DFT results

Formula  Symmetry  Functional  Remark  Result
Al$_{3}$Fe$_{2}$Mn  P4/mmm, #123  DFT-HSE06  doubtful: it relaxed to a cell whose proportions differ from the given one's by over 8%  c$_{44}$ 68.29 GPa; largest local spin magnetic moment μ$_{spin}$ 4.149 Bohr magnetons
AlGa$_{2}$MgBa  I-4m2, #119  PET-MAD-S 1.6 (machine-learned potential)  -  c$_{44}$ 47.36 GPa; Poisson's ratio (Voigt–Reuss–Hill average) 0.186; polycrystalline longitudinal elastic wave velocity v$_{l}$ 4.499 km/s; transverse sound velocity v$_{t}$ of the polycrystalline aggregate 2.793 km/s; Debye temperature Θ$_{D}$ from the average sound velocity 318.5 K
ordered ScSi$_{0.5}$Ge$_{0.5}$S$_{3}$  R3, #146  MACE-MPA-0+D3(BJ) (machine-learned potential)  -  c$_{44}$ 12.37 GPa; Poisson's ratio (Voigt–Reuss–Hill average) 0.247
AgSc$_{3}$Lu$_{2}$Se$_{8}$  R3m, #160  MACE-MPA-0 (machine-learned potential)  -  c$_{44}$ 11.83 GPa; Poisson's ratio (Voigt–Reuss–Hill average) 0.384; polycrystalline longitudinal elastic wave velocity v$_{l}$ 3.622 km/s; transverse sound velocity v$_{t}$ of the polycrystalline aggregate 1.573 km/s; Debye temperature Θ$_{D}$ from the average sound velocity 176.6 K
BiPtMgLi  F-43m, #216  DFT-PBEsol  -  c$_{44}$ 38.57 GPa; Poisson's ratio (Voigt–Reuss–Hill average) 0.370; polycrystalline longitudinal elastic wave velocity v$_{l}$ 3.379 km/s; transverse sound velocity v$_{t}$ of the polycrystalline aggregate 1.535 km/s; Debye temperature Θ$_{D}$ from the average sound velocity 196.0 K
Mg2NiAu3  R-3m  PET-OMat-S (machine-learned potential)  -  c$_{44}$ 34.88 GPa; Poisson's ratio (Voigt–Reuss–Hill average) 0.346; polycrystalline longitudinal elastic wave velocity v$_{l}$ 3.785 km/s; transverse sound velocity v$_{t}$ of the polycrystalline aggregate 1.836 km/s; Debye temperature Θ$_{D}$ from the average sound velocity 235.2 K
WVSi2  P-6m2  PET-OMAD-S (machine-learned potential)  -  c$_{44}$ 198.8 GPa; Poisson's ratio (Voigt–Reuss–Hill average) 0.347
Nb2Cr  I4/mcm  MACE-MPA-0 (machine-learned potential)  -  c$_{44}$ 51.00 GPa; Poisson's ratio (Voigt–Reuss–Hill average) 0.380; polycrystalline longitudinal elastic wave velocity v$_{l}$ 5.419 km/s; transverse sound velocity v$_{t}$ of the polycrystalline aggregate 2.383 km/s; Debye temperature Θ$_{D}$ from the average sound velocity 314.8 K